First-principles data

compound & symmetry & method & result \\
\hline
CsAcW2O7 & P4/mmm & r2SCAN+U & atomic volume 15.7 Å³ per atom \\
Li2GeO3 & C2/m & r2SCAN meta-GGA & electron effective mass at 7° from c* 0.63 m0; electron mass transverse to that direction 0.49 m0 \\
cesium chromium triiodide & Pbcn & r2SCAN+U+rVV10 & elastic stiffness C44 1.1 GPa; elastic stiffness C55 5.1 GPa; elastic stiffness C66 10.4 GPa \\
La5Pd6 & Cmmm & r2SCAN meta-GGA & K$_0$ 73 GPa \\
La$_2$Ga$_2$Ge & C2/m & r2SCAN meta-GGA & enthalpy of formation -0.79 eV per atom \\
La2GaSn8 & P4/mmm & r2SCAN meta-GGA & σ$_{abs}$/V for a small spherical nanoparticle in water at λ = 400–700 nm 12 μm²/μm³; σ$_{abs}$/V for a small spherical nanoparticle in water at λ = 700–1350 nm 2.7 μm²/μm³ \\
CaPd5P & P4/mmm & r2SCAN meta-GGA & number of electrons in occupied 4d states per Pd atom 9.3; DOS-weighted average of E − E$_F$ over occupied Pd 4d states -2.95 eV; number of electrons in occupied 3p states per P atom 3.5; DOS-weighted average of E − E$_F$ over occupied P 3p states -5.32 eV \\
Zr3C2P & P63/mmc & r2SCAN meta-GGA & resistivity–mean free path product along the worst axis 97.5 ×10⁻¹⁶ Ω m² \\